We ran harmonic transition-state theory on optB88-vdW//rev-vdW-DF2 on splitting of CH2CNCH2* into co-products CH2CN* and CH2* on the (111) face of copper (remark: the same calculation in rev-vdW-DF2 missed its lab check on barriers) and found that its lg(k_fwd/s⁻¹) at 200 °C is 0.5, its lg(k_fwd/s⁻¹) at 300 °C is 2.9, its lg(k_fwd/s⁻¹) at 400 °C is 4.6 and its log10 of the reverse rate constant in s⁻¹ at 300 °C, per site at unit coverages is 6.2.